| formula | symmetry | case | functional | remark | result |
|---|---|---|---|---|---|
| monoclinic HfO2 | P21/c | F on O's site next to Lu on Hf's site, on the O site with 3 Hf neighbours at a mean 2.08 Å, net spin 1 μB at charge +1 and 0 μB at charge 0 | HISS | the host also self-traps holes; such values missed their lab check | vertical photoionisation energy for hole release from charge state +1 2.23 eV |
| tetragonal germanium dioxide | - | N at the O position (N_O), spin magnetic moments of 0 and 1 μB in charge states +5 and +4, respectively, metastable in charge state +4 | DD-r2SCAN | it has rearranged away from the named sites; the same atoms are lower as another defect; an unsure charge correction; such values missed their lab check | E_opt (vertical), electron photoionization to the conduction band from charge +4 3.51 eV; vertical photoluminescence energy for hole capture at charge +4 1.49 eV |
| ordered Hf0.5Zr0.5O2 | Pc, no. 7 | O interstitial (O_i), spin magnetic moments of 0 and 1 μB in charge states +2 and +1, respectively, metastable in charge state +2 | HSE06 hybrid DFT | one charge is never the lowest (negative U); the host also self-traps holes; such energies were too low in their lab check | vertical photoionisation energy for hole release from charge state +2 4.67 eV |
| monoclinic ZrO2 | P21/c | Ni on Zr's site, net spin 2 μB at charge +2 and 1 μB at charge +1, in a metastable form at charge +1 | DD-r2SCAN | the same atoms are lower as another defect; the host also self-traps holes; such values missed their lab check | vertical photoionisation energy for hole release from charge state +2 1.99 eV |